Simulation summary

| formula | space group | case | functional | electronic DOS in a window of about ±0.4 eV centered on the Fermi energy [states/eV per atom] |
|---|---|---|---|---|
| W2Re2S5Te3 | P3m1 | -2% biaxial strain in the (0001) plane | revTPSS | 0.318 |
| ordered VS0.8Se1.2 | P3m1 | - | HSE06+D3(BJ) | 0.435 |